Simulation summary

Ca₆Pd₂Ge [P6̄2m, hexagonal] / MACE-MPA-0 (machine-learned potential) / V/N 27.8 Å3/atom
ZrTeHI, Sb-for-Te substitution (SbTe) in a sheet, substituted fraction x = 1/9 / GAM / total magnetization of the cell 1 μB / largest local spin magnetic moment μ_spin 0.146 μB
VSCl [C2/m], sheet, 2 layers / LDA / total magnetic moment per atom 0.54 μ_B/atom
RbLiAg₂Br₄ [I222, orthorhombic], neutral antisite Ag on the Rb sublattice (AgRb), vs. pure elements, 32 atoms/cell / MS0 (remark: doubtful: it includes the strain energy of another functional's geometry) / defect formation enthalpy ΔHf 4.16 eV
(112̄0) CaAg₂S₂ surface [P3̄m1, trigonal], thickness t = 6.2 Å / PBEsol / γ_surf 0.69 J m⁻²
(110) RuNiCuAl₂ surface [I4mm, tetragonal], thickness t = 4.2 Å / HISS (remark: doubtful: it includes the strain energy of another functional's geometry) / γ_surf 2.16 J m⁻²
La₄P₃Sb [Pmmm, orthorhombic], Ge-for-P substitution (GeP) (site 2 of 2), substituted fraction x = 1/12 / WC / calculated E_LUMO − E_HOMO 0.000 eV
CsRbLa₂O₄ [P6̄m2, hexagonal] / r2SCAN / a-axis lattice constant 3.751 Å / c-axis lattice parameter 13.43 Å
Ru4Co [R-3m], (0001) surface, 10.6 Å film / r2SCAN (remark: doubtful) / electron work function 4.87 eV
Ba₃Pt₄Sn₄ [I4̄3m, cubic] / PBEsol / ΔHf -0.75 eV per atom
(100) Ba₃Sr surface [C2/m, monoclinic], thickness t = 15.3 Å / SCAN+rVV10 (remark: doubtful: it includes the strain energy of another functional's geometry) / γ_surf 0.37 J m⁻²
ZrTa₄C₅ [I4/mmm, tetragonal], neutral vacancy on the Ta sublattice (VTa) (site 1 of 2), periodic cell with 50 atoms / PBEsol / DOS near EF (about ±0.4 eV) 0.274 states/eV per atom